Relaxed structures from a DFT study of these cases:
- bulk wurtzite Al0.67Sc0.33N; ordered alloy with zigzag chains of the rarer cation, stress-free
- bulk fcc Pt; stress-free
- a shorted capacitor of wurtzite Al0.67Sc0.33N (0001) between Pt(111) electrodes; 8 cation planes thick, ordered alloy with zigzag chains of the rarer cation, fcc Pt strained to fit the film, abrupt single-domain model

They can include metastable forms, forms that only their symmetry keeps from distorting, and reference structures, such as a clean host or a free molecule. Many lattices were held, and may come from another functional. Learned potentials proposed many of the starting structures, and made any amorphous part.

A periodic stack of film and electrode (32 Al, 49 N, 40 Pt and 16 Sc atoms), relaxed in r2SCAN+rVV10 with its third lattice vector free:
137
Lattice="5.6364 0 0 0 9.8101 0 1.5948 -0.7815 31.4964" pbc="T T T"
N 5.532 0.029 1.905
N 2.946 1.816 1.854
N 0.14 3.168 1.869
N 2.73 4.947 1.919
N 0.121 6.703 1.864
N 2.932 8.071 1.851
Sc 1.954 0.04 2.375
Al 4.74 1.691 2.431
Sc 4.785 4.933 2.441
Al 4.725 8.181 2.431
Al 1.938 3.296 2.462
Al 1.918 6.595 2.458
N 4.678 1.778 4.305
N 1.9 3.199 4.346
N 1.851 6.712 4.334
N 4.644 8.09 4.308
N 2.031 0.047 4.496
N 4.933 4.925 4.551
Sc 5.604 0.023 4.938
Al 2.895 1.706 4.919
Al 5.733 3.222 4.936
Al 5.692 6.637 4.935
Al 2.858 8.182 4.916
Sc 2.824 4.957 5.063
N 2.967 1.724 6.801
N 5.824 2.952 6.789
N 5.64 6.851 6.795
N 2.881 8.119 6.811
N 1.895 5.081 6.987
N 5.505 0.004 7.096
N 3.215 4.593 7.266
Sc 1.943 0.06 7.407
Sc 5.21 4.872 7.402
Al 4.706 1.674 7.471
Al 1.922 3.111 7.46
Al 1.712 6.863 7.469
Al 4.625 8.188 7.481
N 1.833 3.105 9.332
N 1.83 6.784 9.325
N 4.647 1.815 9.352
N 4.631 8.059 9.361
N 2.063 0.039 9.579
Sc 2.854 4.93 9.635
N 4.988 4.936 9.621
Sc 5.602 0.029 9.869
Al 2.886 1.711 9.978
Al 5.722 3.227 9.979
Al 5.712 6.643 9.978
Al 2.876 8.175 9.985
N 2.969 1.818 11.848
N 5.791 3.128 11.845
N 5.789 6.751 11.844
N 2.723 4.941 11.937
N 2.964 8.066 11.854
N 5.538 0.034 12.042
Sc 4.808 4.939 12.228
Sc 1.995 0.039 12.327
Al 4.74 1.714 12.446
Al 1.935 3.279 12.409
Al 1.931 6.603 12.411
Al 4.739 8.167 12.447
N 4.673 1.816 14.325
N 1.862 3.169 14.302
N 1.861 6.71 14.302
N 4.673 8.063 14.326
N 4.907 4.939 14.438
N 2.086 0.035 14.493
Sc 5.639 0.035 14.798
Sc 2.842 4.94 14.789
Al 2.889 1.715 14.895
Al 5.712 3.28 14.878
Al 5.713 6.598 14.878
Al 2.888 8.164 14.895
N 2.963 1.812 16.782
N 5.783 3.17 16.773
N 5.783 6.704 16.773
N 2.962 8.063 16.783
N 5.535 0.034 16.976
N 2.724 4.939 16.965
Sc 2.003 0.033 17.373
Al 4.746 1.719 17.382
Al 1.927 3.265 17.38
Sc 4.819 4.937 17.391
Al 1.926 6.612 17.386
Al 4.748 8.157 17.376
Pt 5.829 0.075 19.731
Pt 3.012 4.981 19.746
Pt 1.62 2.533 19.78
Pt 4.432 2.515 19.775
Pt 1.613 7.418 19.776
Pt 4.438 7.438 19.779
Pt 3.03 0.072 19.864
Pt 5.852 4.978 19.869
Pt 3.015 1.703 22.097
Pt 5.828 1.678 22.069
Pt 1.618 4.136 22.099
Pt 4.41 4.153 22.078
Pt 3.01 6.586 22.073
Pt 5.833 6.609 22.098
Pt 4.435 9.043 22.095
Pt 1.59 9.059 22.074
Pt 1.612 0.898 24.332
Pt 4.437 0.875 24.317
Pt 3.038 3.331 24.319
Pt 5.848 3.336 24.298
Pt 1.617 5.778 24.319
Pt 4.429 5.805 24.334
Pt 3.029 8.243 24.297
Pt 5.856 8.237 24.317
Pt 3.057 0.123 26.537
Pt 5.794 0.05 26.52
Pt 4.496 2.478 26.515
Pt 2.976 4.953 26.521
Pt 5.873 5.027 26.537
Pt 1.677 7.38 26.513
Pt 1.631 2.534 26.584
Pt 4.45 7.442 26.585
Pt 1.615 9.049 28.549
Pt 4.435 4.148 28.555
Pt 5.939 1.564 28.865
Pt 3.124 1.829 28.875
Pt 7.088 4.128 28.937
Pt 3.114 6.471 28.862
Pt 5.939 6.729 28.875
Pt 4.269 9.037 28.94
N 6.221 1.108 30.882
N 3.402 2.308 30.879
N 3.392 6.01 30.875
N 6.212 7.198 30.883
N 3.763 -0.746 31.036
N 6.585 4.151 31.023
Sc 1.599 -0.753 31.228
Sc 4.429 4.161 31.246
Al 4.476 0.922 31.478
Al 1.662 2.492 31.492
Al 1.654 5.813 31.487
Al 4.466 7.393 31.478
